With DFT (PBEsol), we obtain for the band of the antisymmetric C-H stretch of CH2 bonded to C and N (one mode per cell) at the reacting site after the step O-H* + (O)2Hf(NEtMe)2* → (O)3Hf(NEtMe)* + HNEtMe (earlier: Hf(NEtMe)4 binds at O-H and loses NEtMe as HNEtMe, then the grafted group loses NEtMe as HNEtMe to another O-H) on amorphous SiO2 with 4.1 OH per nm² (1.5 nm² cell) (remark: one small patch, and a learned potential made the glass; the product may have lower forms) a mean length of the stretching bonds of 1.108 Å.